At the DFT (r2SCAN) level, tetragonal Zn4CoSc5 [P4/mmm, No. 123] shows an average Bader volume of Sc of 12.0 Å^3, an average Bader volume of Co of 22.6 Å^3 and an average Bader volume of Zn of 24.2 Å^3.
At the r²SCAN+rVV10 level, monoclinic TaFeSe3 [P21/m, No. 11] shows an average Bader volume of Fe of 12.2 Å^3, an average Bader volume of Ta of 13.4 Å^3 and an average Bader volume of Se of 27.9 Å^3.